DFT results

compound & theory & remark & result \\
\hline
non-crystalline SiON (38.8 at.% Si, 28.1 at.% O and 33 at.% N) & r2SCAN & a learned potential made the glass & zero-frequency dielectric constant 6.76 \\
non-crystalline As-Te-Ge-S (26 at.% Te, 24 at.% Ge and 20 at.% S, balance As) & r2SCAN+rVV10 & a learned potential made the glass & density (d) 4.559 g/cm³; Young's modulus E 22.5 GPa; average atomic coordination 2.79; mean nearest-neighbour bond distance 2.489 Å; formation energy E$_{f}$ -0.00700 eV/atom \\
non-crystalline ZTO (Zn:Sn = 67:33) & r2SCAN & a learned potential made the glass & zero-frequency dielectric constant 14.6 \\
non-crystalline Te-Sb-As (34 at.% Sb and 20 at.% As, balance Te) & r2SCAN+rVV10 & a learned potential made the glass & density (d) 5.744 g/cm³; Young's modulus E 22.2 GPa; average atomic coordination 2.72; mean nearest-neighbour bond distance 2.804 Å; formation energy E$_{f}$ 0.0432 eV/atom \\
non-crystalline boron silicon oxide (Si/(B+Si) = 0.31) & r2SCAN with HSE06's shift & a learned potential made the glass & calculated Tauc band gap 8.26 eV; n (λ = 633 nm) 1.451 \\
non-crystalline niobium aluminum tellurium oxide (Nb/(Nb+Al+Te) = 0.35, Al/(Nb+Al+Te) = 0.07) & r2SCAN with HSE06's shift & a learned potential made the glass & calculated Tauc band gap 3.63 eV; n (λ = 633 nm) 2.144 \\
non-crystalline silicon magnesium boron oxide (Mg/(Si+Mg+B) = 0.28, B/(Si+Mg+B) = 0.18) & r2SCAN+rVV10 & a learned potential made the glass & mean nearest-neighbour bond distance 1.717 Å; formation energy E$_{f}$ -2.88 eV/atom \\
non-crystalline titanium tantalum lutetium oxide (Ta/(Ti+Ta+Lu) = 0.37, Lu/(Ti+Ta+Lu) = 0.07) & r2SCAN & a learned potential made the glass & zero-frequency dielectric constant 21.9 \\
non-crystalline HfYON (25.7 at.% Hf, 12.6 at.% Y, 44.4 at.% O and 17.3 at.% N) & r2SCAN with HSE06's shift & a learned potential made the glass & calculated Tauc band gap 3.59 eV; n (λ = 633 nm) 2.254 \\
amorphous Si41Ge17Te42 & r2SCAN+rVV10 & a learned potential made the glass & density (d) 4.397 g/cm³; Young's modulus E 38.2 GPa; average atomic coordination 3.15; mean nearest-neighbour bond distance 2.504 Å; formation energy E$_{f}$ 0.0893 eV/atom \\
a-Ni-Co-B (38 at.% Co and 16 at.% B, balance Ni) & r2SCAN & a learned potential made the glass & density (d) 8.496 g/cm³; average atomic coordination 12.2; mean nearest-neighbour bond distance 2.407 Å; formation energy E$_{f}$ 0.0317 eV/atom \\
non-crystalline Se-As (18 at.% As, balance Se) & r2SCAN+D3 & a learned potential made the glass & energy of formation 0.0422 eV/atom \\
amorphous Hf55Al25Si20 oxynitride with 28% N & r2SCAN & a learned potential made the glass & zero-frequency dielectric constant 15.4 \\
non-crystalline ITZO (Sn:In:Zn = 54:37:9) & r2SCAN & a learned potential made the glass & zero-frequency dielectric constant 16.4 \\
non-crystalline S-Se-As (37 at.% Se and 23 at.% As, balance S) & r2SCAN & a learned potential made the glass & zero-frequency dielectric constant 8.36 \\
non-crystalline calcium silicon aluminum oxide (Si/(Ca+Si+Al) = 0.33, Al/(Ca+Si+Al) = 0.25) & r2SCAN & a learned potential made the glass & zero-frequency dielectric constant 8.63 \\
non-crystalline Te-Si-S-Ge (28 at.% Si, 22 at.% S and 5 at.% Ge, balance Te) & r2SCAN+rVV10 & a learned potential made the glass & density (d) 3.786 g/cm³; Young's modulus E 16.1 GPa; average atomic coordination 2.67; mean nearest-neighbour bond distance 2.426 Å; formation energy E$_{f}$ -0.176 eV/atom \\
non-crystalline SiSrON (27.5 at.% Si, 10.7 at.% Sr, 53.7 at.% O and 8 at.% N) & r2SCAN with HSE06's shift & a learned potential made the glass & calculated Tauc band gap 5.74 eV; n (λ = 633 nm) 1.613 \\
amorphous In61Ga39 oxide & r2SCAN+rVV10 & a learned potential made the glass & density (d) 6.339 g/cm³; Young's modulus E 118 GPa; mean number of nearest neighbours around a cation 5.27; mean nearest-neighbour bond distance 2.068 Å; formation energy E$_{f}$ -1.87 eV/atom \\
amorphous Sn51In49 oxide & r2SCAN & a learned potential made the glass & zero-frequency dielectric constant 15.1 \\
amorphous Hf65La35 oxynitride with 6% N & r2SCAN & a learned potential made the glass & zero-frequency dielectric constant 21.2 \\
non-crystalline S-As (21 at.% As, balance S) & r2SCAN with HSE06's shift & a learned potential made the glass & n (λ = 1550 nm) 2.318 \\
amorphous Si50Na29B21 oxide & r2SCAN+rVV10 & a learned potential made the glass & mean nearest-neighbour bond distance 1.857 Å; formation energy E$_{f}$ -2.72 eV/atom \\
non-crystalline tantalum silicon tellurium oxide (Si/(Ta+Si+Te) = 0.2, Te/(Ta+Si+Te) = 0.12) & r2SCAN & a learned potential made the glass & zero-frequency dielectric constant 14.0 \\
non-crystalline hafnium silicon zirconium aluminum oxide (Si/(Hf+Si+Zr+Al) = 0.24, Zr/(Hf+Si+Zr+Al) = 0.23, Al/(Hf+Si+Zr+Al) = 0.11) & r2SCAN+rVV10 & a learned potential made the glass & density (d) 6.134 g/cm³; Young's modulus E 123 GPa; mean number of nearest neighbours around a cation 5.56; mean nearest-neighbour bond distance 1.999 Å; formation energy E$_{f}$ -3.45 eV/atom \\
a-Co-Hf-B (15 at.% Hf and 10 at.% B, balance Co) & r2SCAN & a learned potential made the glass & density (d) 10.15 g/cm³; average atomic coordination 12.1; mean nearest-neighbour bond distance 2.547 Å; formation energy E$_{f}$ -0.0493 eV/atom \\
non-crystalline MgSiTaON (22.9 at.% Mg, 16.7 at.% Si, 4.4 at.% Ta, 33.6 at.% O and 22.4 at.% N) & r2SCAN & a learned potential made the glass & energy of formation -2.13 eV/atom \\
amorphous Ge14Se72S14 & r2SCAN+rVV10 & a learned potential made the glass & density (d) 3.900 g/cm³; Young's modulus E 12.0 GPa; average atomic coordination 2.28; mean nearest-neighbour bond distance 2.336 Å; formation energy E$_{f}$ -0.0392 eV/atom \\
non-crystalline silicon magnesium phosphorus oxide (Si$_{0.84}$Mg$_{0.1}$P$_{0.06}$O$_{1.93}$) & r2SCAN & a learned potential made the glass & zero-frequency dielectric constant 4.22 \\
non-crystalline SiSrLaON (30.4 at.% Si, 8.1 at.% Sr, 4.3 at.% La, 21.2 at.% O and 36.1 at.% N) & r2SCAN+rVV10 & a learned potential made the glass & density (d) 3.697 g/cm³; Young's modulus E 128 GPa; mean number of nearest neighbours around a cation 4.80; mean nearest-neighbour bond distance 2.100 Å; formation energy E$_{f}$ -1.92 eV/atom \\
amorphous Al63Zr30Mg7 oxide & r2SCAN & a learned potential made the glass & zero-frequency dielectric constant 12.6 \\
non-crystalline germanium lanthanum titanium oxide (La/(Ge+La+Ti) = 0.26, Ti/(Ge+La+Ti) = 0.21) & r2SCAN & a learned potential made the glass & zero-frequency dielectric constant 14.8 \\